Within DFT-HSE06, a (10-10) slab of 2H-copper aluminum oxide (P6₃/mmc, hexagonal) (9.9 Å thick) is found to have an average nearest-neighbor distance of 1.851 Å, a height difference between the highest and lowest nuclei in the film of 9.214 Å and a separation of the closest pair of atoms of 1.809 Å.
Within MACE-MPA-0 (machine-learned potential), the (10-10) surface of PdNiSn (P-62m) (6.1 Å film) is found to have a γ_surf of 1.25 J/m^2.